formula  symmetry  case  functional  remark  result
TeO₂ glass  -  reaction Te-O + NH3 → Te-NH2 + H-O of one molecule with one Te-O bond, at one 1.84 Å bond picked for a low transition state, with the attacked Te bonded to 4 O, and the leaving O to 1 Te  PBE0-D3(BJ) on r²SCAN+rVV10 geometries  barely checked against measurements; a learned potential made the glass; probably about 0.2 eV too low, to judge by coupled cluster on molecules; the attacked bond doesn't fully break  transition-state energy (relative to the free gas and the empty glass) 0.86 eV; activation barrier (from the molecule's lowest state beside the bond) 0.86 eV
titanium nitride  No. 225  randomly distributed substitutional Ta on Ti sites, 2.9 defects per 100 lattice sites, i.e. 6% of the Ti sublattice, static lattice, directionally averaged  LDA + Kubo-Greenwood on PBEsol geometries  the extrapolation to zero broadening is over 20% unsure; spin-orbit coupling, which is left out, could raise it  residual resistivity 1.4 μΩ cm; residual resistivity per defect concentration 0.49 μΩ cm per % of sites
bare Ru(0001) surface  -  band of the Si-F stretch of F bonded to Si (mixed with the Si-F stretch of F bonded to Ru and Si; the lower in wavenumber of 2 such; one mode per cell) at the reacting site before the step F* + SiF3* → SiF4 (earlier: SiF4 dissociates at its bond to F), supercell cross-section 1.0 nm²  r²SCAN+rVV10  not checked against measurements  infrared intensity (per cell, field normal to the surface) 4.3 km/mol
monoclinic hafnium oxide  -  N–Zr defect pair (Nᵢ–Zr_Hf), charge 0, spin 1/2, about C1 symmetry, nucleus: Zr with 7 O at 2.05 to 2.32 Å and 1 N at 2.73 Å, part of the defect, 2.73 Å from the atom with the most spin  DD-PBE0 on HSE06 geometries  this charge is never the stable one; the isotropic part lacks core polarization  axial ⁹¹Zr hyperfine coupling b (A∥ = a + 2b) -0.70 MHz